First-principles data

Q: What does r2SCAN give for a (2 0 1) slab of Zr4BN2 (Cmmm, no. 65)?
A: The molecular H2 adsorption energy (DFT, r2SCAN) is -0.29 eV.

Q: What does r2SCAN give for a (0 1 0) slab of CsGdSiS4 (P212121, no. 19)?
A: The molecular H2 adsorption energy (DFT, r2SCAN) is -0.07 eV.

Q: What does r2SCAN give for a (0 1 0) slab of Sc8Se3S4 (C2/m, no. 12)?
A: The molecular H2 adsorption energy (DFT, r2SCAN) is -0.20 eV.

Q: What does r2SCAN give for a (0001) slab of In6ReO12 (indium rhenium oxide) (R-3, no. 148)?
A: The molecular H2 adsorption energy (DFT, r2SCAN) is -0.06 eV.

Q: What does r2SCAN give for the (021) surface of SrRu3O9 (P21/m)?
A: The molecular H2 adsorption energy (DFT, r2SCAN) is -0.13 eV.

Q: What does r2SCAN give for a (1 0 0) slab of Ba2La2O5 (barium lanthanum oxide) (Pbam, no. 55)?
A: The molecular H2 adsorption energy (DFT, r2SCAN) is -0.13 eV.

Task: estimate the r2SCAN result for a (10-10) slab of B4 MgSe.
Answer: molecular H2 adsorption energy (DFT, r2SCAN) -0.12 eV

Task: estimate the r2SCAN result for the (100) surface of PbY4Te3 (I4/mmm).
Answer: molecular H2 adsorption energy (DFT, r2SCAN) -0.23 eV

Q: What does r2SCAN give for a (1 1 2) slab of MgZnSe2 (magnesium zinc selenide) (P-4m2, no. 115)?
A: The molecular H2 adsorption energy (DFT, r2SCAN) is -0.12 eV.

Task: estimate the r2SCAN result for a (0 0 1) slab of Han purple (BaCuSi2O6) (I4/mmm, no. 139).
Answer: molecular H2 adsorption energy (DFT, r2SCAN) -0.11 eV

Q: What does r2SCAN give for a (1 1 -2) slab of orthorhombic YNiO3 perovskite?
A: The molecular H2 adsorption energy (DFT, r2SCAN) is -0.14 eV.

Task: estimate the r2SCAN result for a (2 0 1) slab of Sc3TiN4 (scandium titanium nitride) (Cmmm, no. 65).
Answer: molecular H2 adsorption energy (DFT, r2SCAN) -0.11 eV